Simulation summary

At the r²SCAN level, Sr3Rh2Ga (space group Pnma, No. 62) shows a principal EFG component V_zz at the Ga site of 10.0 ×10²¹ V/m², a Ga quadrupolar asymmetry parameter η_Q of 0.17, a modulus of the gallium nuclear quadrupole coupling e²Qq/h of 41.3 MHz and a maximum gallium nuclear quadrupole resonance (NQR) frequency of 20.8 MHz.
At the r²SCAN+rVV10 shifted to the HSE06 gap level, Bi2GeS4 (space group R-3m, No. 166) shows a RI at 589 nm (polarization ⊥ c) of 5.42 and a refractive index for 589 nm light polarised parallel to the c-axis of 4.60.
At the r²SCAN level, AuCu3-type YbTl3 shows an imaginary part of the dielectric constant due to interband transitions at 3 eV of 4.2 and an imaginary part of the dielectric constant due to interband transitions at 5 eV of 5.3.
At the r²SCAN shifted to the HSE06 gap+SOC level, NaPb2AlF8 (space group P-1, No. 2) shows a refractive index n (λ → ∞) of 1.61, a high-frequency dielectric constant ε_∞ of 2.60, a n at 589 nm of 1.64, a Δn(λ → ∞) of 0.049, a birefringence at 589 nm of 0.053 and an Abbe's number of 37.
According to r²SCAN+rVV10, RbNaTaCl6 (space group P-31c) has a V/N of 30.7 Å³/atom.
According to r²SCAN+rVV10, CsCdAlSb2 (space group Cmme, No. 67) has a Sb 5s-band center vs. VBM (occupied states) of -8.62 eV, a 5p orbital population per Sb atom (occupied states) of 4.0 and a Sb 5p-band center vs. VBM (occupied states) of -1.95 eV.
At the r²SCAN level, ScZrAl2 (space group Cmmm, No. 65) shows a perceptual lightness L* of 77, a color coordinate a* of 2, a b* value of 4 and a C* (CIELAB color) of 4.
According to r²SCAN, Zr2CN (space group R-3m, No. 166) has a compression modulus of 247 GPa.
According to r²SCAN, La3Pt8Zn (space group R3m, No. 160) has a principal EFG component V_zz at the Zn site of -4.17 ×10²¹ V/m², a Zn quadrupolar asymmetry parameter η_Q of 0.00, a modulus of the zinc nuclear quadrupole coupling e²Qq/h of 12.3 MHz and a maximum zinc nuclear quadrupole resonance (NQR) frequency of 3.69 MHz.
At the r²SCAN shifted to the HSE06 gap+SOC level, Al(OH)2At·2H2O (space group C2/c, No. 15) shows a n_b(589 nm) of 1.75, a refractive index at 589 nm at 6° to the c axis of 1.76 and a RI at 589 nm (almost normal to the bc plane) of 1.82.
According to r²SCAN, Y3CuSnSe7 (space group P63, No. 173) has a 4d orbital population per Y atom (occupied states) of 1.7, a 3d orbital population per Cu atom (occupied states) of 9.7, a Cu 3d-band center vs. VBM (occupied states) of -1.69 eV, a 5s orbital population per Sn atom (occupied states) of 1.3, a Sn 5s-band center vs. VBM (occupied states) of -8.21 eV and a 5p orbital population per Sn atom (occupied states) of 2.0.
At the r²SCAN+rVV10 shifted to the HSE06 gap level, Na3Li2I3Br2 (space group I4/mmm, No. 139) shows a refractive index n (λ → ∞) of 1.80, a high-frequency dielectric constant ε_∞ of 3.22, a n at 589 nm of 1.84, a Δn(λ → ∞) of 0.010, a birefringence at 589 nm of 0.009 and an Abbe's number of 27.
At the r²SCAN level, Zr2Ta3Ir (space group P63/mmc, No. 194) shows a single-crystal elastic constant C11 of 281 GPa, a single-crystal elastic constant C12 of 113 GPa, a single-crystal elastic constant C13 of 150 GPa, a single-crystal elastic constant C33 of 301 GPa and a single-crystal elastic constant C44 of 87.2 GPa.
According to r²SCAN+rVV10, Cs3Pb2CdBr9 (space group P-3m1, No. 164) has an energy separation ΔE to the next valence band of 0.60 eV.
According to r²SCAN, Ca2Ni4ZnSn3 (space group P-4m2, No. 115) has a plasma energy ħω_p of 4.45 eV, a √⟨v_F²⟩ of 4.96 ×10⁵ m/s, a figure of merit ρ_0λ of 12.7 ×10⁻¹⁶ Ω m², a smallest intraband plasma frequency of 3.65 eV, a maximum plasma frequency of 4.81 eV and a resistivity × MFP along the best axis of 10.6 ×10⁻¹⁶ Ω m².
At the r²SCAN+rVV10 level, Ba2GeS5 (space group Cm) shows a shear modulus of 14.5 GPa, an E-modulus of 38.3 GPa, a Poisson coefficient of 0.32, a mass per unit volume of 3.89 g cm⁻³, an incompressibility K of 35.7 GPa and a universal anisotropy of 1.4.